First-principles data

| Formula | Case | Method | Remark | net Bader charge of the molybdenum atom in the ground state [e] | Bader atomic charge q(Mo) in the core-hole final state, hole charge counted [e] |
|---|---|---|---|---|---|
| Mo(110) with one threefold-site O atom per two top-layer Mo atoms (2×1 periodicity) | surface Mo atom (bonded to H, O and 10 Mo, and to N of the adsorbate; 1.1 Å below the adsorbate-free surface's top heavy atom) beside the adsorbed product of the step NH3 → NH2* + H* (NH3 dissociates at a bond to H), θ = 0.89 nm⁻² | r2SCAN on r2SCAN+rVV10 geometries | the product may have lower forms | 0.73 | 0.27 |